First-principles data

We ran r²SCAN on Ca3Au7Ga4 in C2/m and found that its spectral width of the indefinite-permittivity range is 0.00 eV and its avg. Im ε_inter for λ from 800 to 2500 nm is 45.
We ran r²SCAN on La3Pd6Cu2 in Im-3m and found that its bulk modulus B0 is 91 GPa.
When SrNi6Sn6 in Immm is calculated with r²SCAN, the ħω_p is 3.14 eV, the root mean square (RMS) electron velocity on the Fermi surface is 3.19 ×10⁵ m/s, the interconnect figure of merit ρλ is 17.6 ×10⁻¹⁶ Ω m², the min. plasma freq. is 2.49 eV, the largest principal plasma frequency is 3.91 eV and the electrical resistivity times electron mean free path (ρ·λ) for transport along the best axis is 12.7 ×10⁻¹⁶ Ω m².
When Rb2Na(CO3)2 in R-3m is calculated with r²SCAN, the electric field gradient Vzz at Rb is 5.37 ×10²¹ V/m², the Rb-site field-gradient asymmetry parameter is 0.00, the absolute value of eQV_zz/h at the rubidium nucleus is 17.3 MHz, the highest ν_NQR(Rb) is 8.66 MHz, the electric field gradient Vzz at Na is 0.60 ×10²¹ V/m² and the Na-site field-gradient asymmetry parameter is 0.00.
When Na2Pt(BO3)2 in R-3 is calculated with HSE06, the calculated min. direct gap is 3.91 eV, the calculated fundamental gap including spin–orbit effects is 3.88 eV and the calculated direct band gap with SOC is 3.88 eV.
We ran r²SCAN on Na2Mg2AsP in P4mm and found that its electron density-of-states effective mass is 0.24 m0, its effective DOS Nc (T = 300 K) is 2.9e+18 cm⁻³, its energy offset of the second conduction band from the first is 0.33 eV, its mh* is 0.72 m0, its hole DOS mass mdh is 3.5 m0 and its 300 K effective density of valence-band states NV is 1.7e+20 cm⁻³.
When RaCeAgSe3 in Cmcm is calculated with r²SCAN+rVV10, the energy above hull (E_hull) is 0.0 meV atom⁻¹, the E_coh is 4.67 eV/atom, the density ρ is 6.76 g/cm^3 and the spin-orbit-corrected formation energy per atom is -1.789 eV/atom.
We ran HSE06 on RbLi7Si2O8 in C2/m and found that its calculated min. direct gap is 6.76 eV and its calculated fundamental gap including spin–orbit effects is 6.71 eV.
When HoBiI6 in C2 is calculated with r²SCAN+rVV10, the effective mass of electrons is 1.20 m0.
When Sr4SnBi in P4/mmm is calculated with r²SCAN, the electric field gradient Vzz at Sr is -1.92 ×10²¹ V/m², the Sr-site field-gradient asymmetry parameter is 0.71, the absolute value of eQV_zz/h at the strontium nucleus is 14.2 MHz, the highest ν_NQR(Sr) is 2.26 MHz, the electric field gradient Vzz at Sn is 1.08 ×10²¹ V/m² and the Sn-site field-gradient asymmetry parameter is 0.00.
We ran r²SCAN on Ba3VO6 in Cmc2_1 and found that its electron density-of-states effective mass is 1.9 m0, its effective DOS Nc (T = 300 K) is 6.4e+19 cm⁻³, its separation between the lowest conduction band and the next one of the same spin is 0.06 eV, its opposite-spin CB edge relative to the overall CB minimum is 2.74 eV, its mh* is 4.4 m0 and its hole DOS mass mdh is 5.4 m0.
We ran r²SCAN on Ca2Ir2B in Immm and found that its bulk modulus B0 is 86 GPa.
When ScRuSb2 in P4/nmm is calculated with r²SCAN, the shear modulus G is 42.4 GPa, the Young's modulus (Y) is 110 GPa, the Poisson ratio (ν) is 0.30, the density ρ is 7.67 g/cm^3, the incompressibility K is 90.2 GPa and the universal anisotropic index is 0.49.
We ran r²SCAN on NpCo2GeC in Cmcm and found that its neptunium 6d occupation number per atom is 2.6, its neptunium 5f occupation number per atom is 4.0, its occupied Np 5f band centre relative to EF is -0.92 eV, its cobalt 3d occupation number per atom is 7.8, its occupied Co 3d band centre relative to EF is -2.14 eV and its germanium 4s occupation number per atom is 1.3.
When La5Pt6 in Cmmm is calculated with r²SCAN, the lanthanum 5d occupation number per atom is 2.0, the occupied La 5d band centre relative to EF is -2.83 eV, the lanthanum 4f occupation number per atom is 0.2, the occupied La 4f band centre relative to EF is -2.45 eV, the platinum 5d occupation number per atom is 9.0 and the occupied Pt 5d band centre relative to EF is -3.27 eV.
When Cs4La3PuTe8 in R-3m is calculated with r²SCAN+rVV10, the average Bader charge of Cs is 0.76 e, the average Bader charge of La is 1.76 e, the average Bader charge of Pu is 1.64 e and the average Bader charge of Te is -1.25 e.
We ran r²SCAN on La2NiPd3Al4 in P-4m2 and found that its palladium 4d occupation number per atom is 9.3, its occupied Pd 4d band centre relative to EF is -3.75 eV, its aluminum 3p occupation number per atom is 2.1 and its occupied Al 3p band centre relative to EF is -2.64 eV.
We ran r²SCAN+rVV10 on Rb2K2HgAs2 in R-3m and found that its rubidium 4p occupation number per atom is 6.0, its barycentre of the filled part of the Rb 4p band referenced to the valence band edge Ev is -11.82 eV, its potassium 3p occupation number per atom is 6.0, its barycentre of the filled part of the K 3p band referenced to the valence band edge Ev is -14.72 eV, its mercury 5d occupation number per atom is 9.9 and its barycentre of the filled part of the Hg 5d band referenced to the valence band edge Ev is -7.06 eV.
We ran r²SCAN+U+rVV10 on TlIn2CrCl6 in P2_1/c and found that its calculated electronic band gap is 1.3 eV.
When Ni2ZnGa2 in P4/mbm is calculated with r²SCAN, the maximum ρλ over the transport axes is 17.6 ×10⁻¹⁶ Ω m².
We ran r²SCAN on Tl2Cu(SeO4)2·6H2O Tutton's salt and found that its stiffness coefficient c11 is 38.9 GPa, its stiffness coefficient c12 is 17.7 GPa, its stiffness coefficient c13 is 23.9 GPa, its stiffness coefficient c22 is 37.8 GPa, its stiffness coefficient c23 is 16.8 GPa and its stiffness coefficient c33 is 38.8 GPa.
When TaVRhIr in I-4m2 is calculated with r²SCAN, the absolute value of eQV_zz/h at the vanadium nucleus is 0.474 MHz, the highest ν_NQR(V) is 0.093 MHz, the electric field gradient Vzz at Rh is 3.05 ×10²¹ V/m² and the Rh-site field-gradient asymmetry parameter is 0.06.
When La2Ni5Ir5 in Pmmm is calculated with r²SCAN, the bulk modulus B0 is 202 GPa.
When La3Cu3Al in Cmcm is calculated with r²SCAN, the spectral width of the indefinite-permittivity range is 0.00 eV and the avg. Im ε_inter for λ from 800 to 2500 nm is 55.